Calculated properties

Formula & Space group & Case & Theory & Result \\
\hline
La$_2$TiRuO$_6$ (lanthanum titanium ruthenium oxide) & P4/mmm & - & GGA-PBEsol & density of states within about 0.2 eV of the Fermi level 0.290 states/eV per atom \\
ordered Ta$_{0.4}$Nb$_{0.6}$C & C2/m & on the lattice of Ta2Nb3N5 & GGA-PBEsol & density of states within about 0.2 eV of the Fermi level 0.319 states/eV per atom \\
ordered Zr$_{0.5}$Ti$_{0.5}$Si & Pmn2$_1$ & -3% biaxial strain in the (001) plane & revPBE & density of states within about 0.2 eV of the Fermi level 0.318 states/eV per atom \\
Fe-Ni compound Fe$_2$Ni & P-3m1 & +0.75% biaxial strain in the (10-10) plane & GGA-PBEsol & density of states within about 0.2 eV of the Fermi level 1.285 states/eV per atom; mean Fermi velocity 2.587 10⁵ m/s; spin polarisation near the Fermi level -55.15 %; largest spin moment on one atom 2.445 μB; energy relative to the unstrained cell 1.049 meV/atom; mean in-plane stress, positive in tension 2.269 GPa \\
SnSbBr & P3m1 & on the lattice of SnAsBr & LDA & density of states within about 0.2 eV of the Fermi level 0.477 states/eV per atom; mean Fermi velocity 5.784 10⁵ m/s \\
HgCuAs (mercury copper arsenide) & P4/nmm & at 6 GPa & GGA-PBEsol & density of states within about 0.2 eV of the Fermi level 0.310 states/eV per atom \\
TaWO$_4$ (tantalum tungsten oxide) & P-6m2 & +1.5% biaxial strain in the (0001) plane & GGA-PBEsol & density of states within about 0.2 eV of the Fermi level 0.478 states/eV per atom \\
CsCl-type CaTl & Pm-3m & +3.38% shear strain between [001] and [110] & GGA-PBE & density of states within about 0.2 eV of the Fermi level 0.520 states/eV per atom; mean Fermi velocity 8.921 10⁵ m/s; energy relative to the unstrained cell 3.100 meV/atom; shear stress 0.967 GPa \\